Simulation summary

Formula  System  Theory  Remark  Result
amorphous SiO2 with 4.1 OH per nm²  reaction [C2H2N3]* + HfCp(NMe2)3 → NMe2* + [C2H2N3]Hf(C5H5)(NMe2)2 (HfCp(NMe2)3 = (cyclopentadienyl)tris(dimethylamido)hafnium) at a full inhibitor layer of 1,2,4-triazole (bound by triazole + OH* → C2H2N3* + H2O; 3.4 per nm²), 1.45 nm² cell, gas at 10 Pa  transition-state theory on ωB97M-V//r2SCAN+rVV10  not checked against measurements; a higher saddle may lie on the way; an unconfirmed saddle; one patch of a glass that a learned potential made; the by-product is still bonded; the slab has a lower form; with estimated vibrations  log10 of the backward rate constant (s⁻¹) at 250 °C 7.1
AlN(0001) surface (3/4 ML NH2 + 1/4 ML NH3 atop Al) bearing N-MoO2Cl* formed from N-H* and MoO2Cl2 with release of HCl  reaction MoO2Cl* + H2 → MoHO2* + HCl, cell footprint 1.00 nm², gas pressure set to 10 Pa  transition-state theory on optB88-vdW//r2SCAN+rVV10  not checked against measurements; the adsorbed by-product has given its proton to another atom; the polar slab has an unscreened field; the precursor's own reaction is doubtful; the reference surface relaxed to a lower form  log10 of the backward rate constant (s⁻¹) at 250 °C 10.8; Arrhenius desorption energy E_des of the gaseous product, T = 250 °C 0.42 eV; log10 k in s⁻¹ for the product desorption step at 250 °C 12.2